Simulation summary

- In6GaPAs6 (R3m): HSE06 (remark: doubtful: the gap is so narrow that the bands may be inverted) hole mass (harmonic mean over directions) 0.071 m_e
- TlSe-type KInS2 (I4/mcm): r2SCAN hole mass (harmonic mean over directions) 1.031 m_e
- Ba2AuN (R-3m, #166): r2SCAN (remark: doubtful) hole mass (harmonic mean over directions) 0.545 m_e
- CuAg2C3N3SeS2 (Cm): BLYP+U+D3(BJ) hole mass (harmonic mean over directions) 0.644 m_e
- NaHSe (P21/m, #11): LDA hole mass (harmonic mean over directions) 0.503 m_e, shear modulus (Hill average) 10.12 GPa, Young's modulus (Hill average) 26.67 GPa, Poisson's ratio (Hill average) 0.318, longitudinal speed of sound in a polycrystal 3.420 km/s
- Li3SbSe2S2 (Fmm2, #42): vdW-DF3-opt2 (remark: doubtful) hole mass (harmonic mean over directions) 0.669 m_e
- RbBTiO4 (F-43m, #216): r2SCAN (remark: doubtful) hole mass (harmonic mean over directions) 1.563 m_e
- Ga2AlB2N5 (Imm2, #44): rVV10 (remark: doubtful) hole mass (harmonic mean over directions) 0.837 m_e
- Sb4TeSe5 (Cm, #8): AM05 (remark: doubtful: the gap is so narrow that the bands may be inverted) hole mass (harmonic mean over directions) 0.215 m_e
- SrZrRhAl (F-43m, #216): mBJ hole mass (harmonic mean over directions) 0.264 m_e
- CsRbThSrS4 (P2/m): mBEEF (remark: doubtful) hole mass (harmonic mean over directions) 1.429 m_e
- LaYPd2O5 (Pm, #6): r2SCAN (remark: doubtful) hole mass (harmonic mean over directions) 4.156 m_e
- LiRbKSb (F-43m, #216): HSEsol (remark: doubtful) hole mass (harmonic mean over directions) 1.578 m_e
- MgBeSi2As4 (I-4, #82): LDA hole mass (harmonic mean over directions) 0.252 m_e
- TlMgInI2Br4 (C2, #5): PBEsol hole mass (harmonic mean over directions) 0.802 m_e, shear modulus (Hill average) 6.46 GPa, Young's modulus (Hill average) 17.25 GPa, Poisson's ratio (Hill average) 0.336, longitudinal speed of sound in a polycrystal 2.323 km/s
- NaLiBe2Bi2 (P-3m1, #164): optB86b-vdW hole mass (harmonic mean over directions) 0.135 m_e
- Ca3Sn2GeTe6 (P1, #1): PBEsol (remark: doubtful) hole mass (harmonic mean over directions) 0.088 m_e
- InB3N4 (Cm, #8): AM05 (remark: doubtful) hole mass (harmonic mean over directions) 0.928 m_e
- TlPbTeI (R3m, #160): PBEsol hole mass (harmonic mean over directions) 0.266 m_e, shear modulus (Hill average) 10.79 GPa, Young's modulus (Hill average) 28.48 GPa, elastic constant C11 36.67 GPa, elastic constant C12 18.75 GPa
- Mg2Be3S2Se3 (R3m, #160): PBEsol hole mass (harmonic mean over directions) 0.622 m_e
- Rb2NaLiSe2 (P-4m2, #115): PBEsol hole mass (harmonic mean over directions) 1.007 m_e, shear modulus (Hill average) 11.87 GPa, Young's modulus (Hill average) 30.34 GPa, elastic constant C11 40.79 GPa, elastic constant C12 11.53 GPa
- LiO2Cl (C2/c, #15): GAM hole mass (harmonic mean over directions) 2.892 m_e
- GaAl3InBAs6 (Cm, #8): r2SCAN hole mass (harmonic mean over directions) 0.242 m_e, highest zone-centre vibration of the computed cell 566.2 cm⁻¹, energy of mixing from GaAl4BAs6 and GaIn4BAs6 in the Cm structure 19.17 meV/atom
- CaAl2SeTe3 (P1, #1): LDA (remark: doubtful) hole mass (harmonic mean over directions) 0.903 m_e